DFT results

r2SCAN+rVV10 gives the (111) surface of L12 TiAl3 [Pm-3m] (11.4 Å film) a density of states within about 0.2 eV of the Fermi level of 0.343 states/eV per atom.
PBEsol gives the (100) surface plane of VGeSb [P4/nmm] (d_slab = 9.0 Å) a density of states within about 0.2 eV of the Fermi level of 0.645 states/eV per atom, a spin polarisation near the Fermi level of -8.43 % and a largest spin moment on one atom of 1.270 μB.
BLYP predicts that the (100) surface plane of HfMoN₂ [Pnma] (d_slab = 10.9 Å) has a density of states within about 0.2 eV of the Fermi level of 0.367 states/eV per atom.
HISS gives the (110) surface of Rh3Co7 [Amm2] (7.8 Å film) a density of states within about 0.2 eV of the Fermi level of 0.226 states/eV per atom, a spin polarisation near the Fermi level of 7.52 % and a largest spin moment on one atom of 2.321 μB.
HISS gives a (110) film of Sc₂NiGa (thickness ≈ 9 Å, indices referred to the ordered cell, Cu substituted for the outermost Ni) a density of states within about 0.2 eV of the Fermi level of 0.571 states/eV per atom.
r2SCAN gives the (001) surface plane of In₅Sn₂ [C2/m] (d_slab = 14.7 Å) (remark: doubtful) a density of states within about 0.2 eV of the Fermi level of 0.470 states/eV per atom.
r2SCAN+rVV10 gives the (100) surface of CrRu2 [Pnma] (5.1 Å film) a density of states within about 0.2 eV of the Fermi level of 1.101 states/eV per atom.
HSE06 predicts that the (10-10) surface of LiYbCu2P2 [P-3m1] (6.8 Å film) has a density of states within about 0.2 eV of the Fermi level of 0.403 states/eV per atom.
r2SCAN predicts that the (001) surface plane of ZrNb₂Mo₂ [Cmcm] (d_slab = 7.0 Å) has a density of states within about 0.2 eV of the Fermi level of 1.146 states/eV per atom.
HSE06 gives SrLa3Zn2 [P4/mmm] a density of states within about 0.2 eV of the Fermi level of 1.004 states/eV per atom.
HSE06 gives the (11-20) surface plane of LaZnSi [P-6m2] (d_slab = 10.4 Å) a density of states within about 0.2 eV of the Fermi level of 0.535 states/eV per atom.
HSE06 gives TiTaNbRu₃ [P4mm] a density of states within about 0.2 eV of the Fermi level of 0.568 states/eV per atom.
optB88-vdW predicts that the (101) surface of V3Mo2Ru [P4/mmm] (11.4 Å film) has a density of states within about 0.2 eV of the Fermi level of 0.823 states/eV per atom.
r2SCAN+SOC predicts that a (001) film of CoPt (thickness ~7 Å, Pd replacing the outermost Pt atoms) has a density of states within about 0.2 eV of the Fermi level of 0.984 states/eV per atom, a largest spin moment on one atom of 2.034 μB and a largest orbital moment on one atom, in size of 0.086 μB.
PBEsol gives Y₃Co₂ [P-3m1] a density of states within about 0.2 eV of the Fermi level of 0.656 states/eV per atom.
HSE06 predicts that a (0001) film of Ag₃Cu (~9 Å thick) has a density of states within about 0.2 eV of the Fermi level of 0.155 states/eV per atom.
LDA predicts that CeTiGe [P4/nmm] has a density of states within about 0.2 eV of the Fermi level of 2.614 states/eV per atom and a largest spin moment on one atom of 0.000 μB.
PBEsol predicts that the (100) surface plane of PdNiGeSi [Pmn2₁] (d_slab = 8.3 Å) has a density of states within about 0.2 eV of the Fermi level of 0.433 states/eV per atom.
LDA predicts that the (11-20) surface plane of PtPdSi₄ [R-3m] (d_slab = 6.1 Å) has a density of states within about 0.2 eV of the Fermi level of 0.395 states/eV per atom.
HSE06 gives rocksalt neptunium arsenide a density of states within about 0.2 eV of the Fermi level of 0.600 states/eV per atom, a spin polarisation near the Fermi level of 64.45 % and a largest spin moment on one atom of 3.362 μB. In the lab, it shows an ordered moment of 2.5 μB (NaCl type, single crystal, for Np, field-induced ferromagnetic state at 50 kOe, neutron diffraction).
BEEF-vdW gives Sc₄GaC₂Bi [P-6m2] a density of states within about 0.2 eV of the Fermi level of 0.353 states/eV per atom.
HSE06 gives the (101) surface plane of Ba₂La₄As₃N₂ [I4/mmm] (d_slab = 14.3 Å) a density of states within about 0.2 eV of the Fermi level of 0.239 states/eV per atom.
PBEsol gives the (101) surface plane of Cu₂SiSe₄ [I-42m] (d_slab = 14.2 Å) a density of states within about 0.2 eV of the Fermi level of 0.667 states/eV per atom.
r2SCAN predicts that the (100) surface plane of LaNi₂SnP [P4/nmm] (d_slab = 6.4 Å) has a density of states within about 0.2 eV of the Fermi level of 0.567 states/eV per atom.
r2SCAN+rVV10 gives the (11-20) surface plane of TiRhZn [P-3m1] (d_slab = 8.7 Å) a density of states within about 0.2 eV of the Fermi level of 0.627 states/eV per atom.
PBEsol gives the (010) surface plane of YWO₄ [Cmmm] (d_slab = 13.8 Å) a density of states within about 0.2 eV of the Fermi level of 0.519 states/eV per atom.
HSE06 predicts that the (11-20) surface plane of Mg₄RhPd₂Au [R-3m] (d_slab = 4.5 Å) (remark: doubtful) has a density of states within about 0.2 eV of the Fermi level of 0.134 states/eV per atom.
PBEsol gives Ti₃WRu₄ [R-3m] a density of states within about 0.2 eV of the Fermi level of 1.077 states/eV per atom, a shear modulus (Hill average) of 79.05 GPa, a Young's modulus (Hill average) of 214.8 GPa, an elastic constant C11 of 368.7 GPa, an elastic constant C12 of 204.1 GPa and an elastic constant C13 of 187.6 GPa.
r2SCAN predicts that a (001) film of vanadium tetraphosphide (thickness ~8 Å, As replacing the outermost P atoms) has a density of states within about 0.2 eV of the Fermi level of 0.435 states/eV per atom.
PBEsol gives the (100) surface plane of NbWMo₄ [Cmm2] (d_slab = 6.3 Å) a density of states within about 0.2 eV of the Fermi level of 1.056 states/eV per atom.
v2-sregTM predicts that Mg₂Y₆C [C2/m] has a density of states within about 0.2 eV of the Fermi level of 0.857 states/eV per atom.
r2SCAN predicts that the (110) surface of V4Fe5Ga [P4/mmm] (8.0 Å film) (remark: doubtful) has a density of states within about 0.2 eV of the Fermi level of 0.834 states/eV per atom, a spin polarisation near the Fermi level of -19.36 % and a largest spin moment on one atom of 2.752 μB.